r2SCAN + SOC gives orthorhombic TaGdO4 (space group Cmc21) a magnetic anisotropy constant of 0.31 MJ/m³ and a magnetic anisotropy energy of 0.15 meV per magnetic atom.
r2SCAN + SOC predicts that tetragonal AuCo8 (space group I4/mmm) has a magnetic anisotropy constant of 1.13 MJ/m³, a magnetic anisotropy energy of 0.092 meV per magnetic atom, a magnetic anisotropy field of 1.7 T, a magnetic hardness parameter of 0.71 and a bound on the energy product of 552 kJ/m³.
r2SCAN + SOC predicts that tetragonal IrRuMn2 (space group P4/mmm) has a magnetic anisotropy constant of -15.1 MJ/m³ and a magnetic anisotropy energy of -2.5 meV per magnetic atom.
r2SCAN + SOC predicts that Nb6Cr5Mn (space group Immm) has a magnetic anisotropy constant of 0.0090 MJ/m³ and a magnetic anisotropy energy of 0.0017 meV per magnetic atom.
r2SCAN + SOC predicts that Ca3Ni8Cu (space group R-3m) has a magnetic anisotropy constant of 0.22 MJ/m³ and a magnetic anisotropy energy of 0.030 meV per magnetic atom.
r2SCAN + SOC gives Fe3Ni2 (space group P4/mmm) a magnetic anisotropy constant of 0.098 MJ/m³, a magnetic anisotropy energy of 0.0070 meV per magnetic atom, a magnetic anisotropy field of 0.12 T, a magnetic hardness parameter of 0.18 and a bound on the energy product of 185 kJ/m³. In experiments on Ni0.4Fe0.6 (alloy, Fm-3m), the magnetic anisotropy constant is 0.001 MJ/m³ (single crystal, 298 K, nominal composition).
r2SCAN + SOC gives monoclinic VSrOSe2 (space group C2/m) a magnetic anisotropy constant of 0.11 MJ/m³ and a magnetic anisotropy energy of 0.065 meV per magnetic atom.
r2SCAN + SOC predicts that orthorhombic PtNiCuS4 (space group Imma) has a magnetic anisotropy constant of 0.12 MJ/m³ and a magnetic anisotropy energy of 0.087 meV per magnetic atom.
r2SCAN + SOC predicts that hexagonal Zn3Fe2Ti3 (space group P-62m) has a magnetic anisotropy constant of -0.90 MJ/m³ and a magnetic anisotropy energy of -0.33 meV per magnetic atom.
r2SCAN + SOC predicts that orthorhombic IrFeZr (space group Imma) has a magnetic anisotropy constant of 0.087 MJ/m³ and a magnetic anisotropy energy of 0.026 meV per magnetic atom.
r2SCAN + SOC predicts that Sc3Fe7Al2 (space group R-3m) has a magnetic anisotropy constant of -0.25 MJ/m³ and a magnetic anisotropy energy of -0.040 meV per magnetic atom.
r2SCAN + SOC predicts that orthorhombic CrAgGeS3 (space group Cmcm) has a magnetic anisotropy constant of 0.076 MJ/m³ and a magnetic anisotropy energy of 0.056 meV per magnetic atom.